Calculations on an As-for-Si substitution in beta-trisilicon tetranitride (q = -3, As relaxed off-site to a vacancy–interstitial-like geometry, no electron–phonon scattering, isotropic average) with PBEsol (partly with r2SCAN force constants) + T-matrix and Boltzmann transport (remark: the same calculation in r2SCAN missed its lab check on dopants that give free carriers; the defect's scattering is probably a little low; rough, as it's largely extrapolated to long waves; this method makes the pure crystal's conductivity far too high) yield a phonon thermal conductivity at 300 K and a defect density of 1 × 10²¹ cm⁻³ of 17.7 W/m·K.